r²SCAN run on IrPtMg2O8 (Cmmm, orthorhombic) finished: average Bader volume of Mg = 4.6 Å^3, average Bader volume of Pt = 11.8 Å^3, average Bader volume of Ir = 10.6 Å^3, average Bader volume of O = 12.4 Å^3